Calculated properties

formula	symmetry	system	functional	remark	result
monoclinic HfO2	P21/c, no. 14	O vacancy neighboring Sr substituting for Hf, O site with 3 Hf ligands, mean bond length 2.08 Å, net spin moment 1 μB when the charge is -1 and 0 μB when it is -2	hybrid DFT (HSE06)	such energies were too low in their lab check	vertical photoionization energy for electron emission from charge state -2 1.78 eV
rutile TiO2	-	Tc substituting for Ti, total spin moment of 2 μB in the -1 charge state and 3 μB in the -2 charge state	hybrid DFT (HSE06)	depends on the cell's size; such energies were too low in their lab check	vertical photoionization energy for electron emission from charge state -2 1.26 eV
alpha-quartz GeO2	P3121	P on Ge's site, net spin 1 μB at charge 0 and 0 μB at charge -1	DFT (r2SCAN)	one charge is never the lowest (negative U); such energies were too low in their lab check	vertical photoionization energy for electron emission from charge state -1 2.08 eV; vertical emission energy for radiative capture of a hole by the defect in charge state -1 2.13 eV
cubic Sc2O3	Ia-3, no. 206	H at an interstitial site, total spin moment of 0 μB in the +1 charge state and 1 μB in the 0 charge state	DD-r²SCAN	one charge is never the lowest (negative U); such values missed their lab check	vertical photoionization energy for electron emission from charge state 0 6.15 eV; vertical emission energy for radiative capture of a hole by the defect in charge state 0 0.56 eV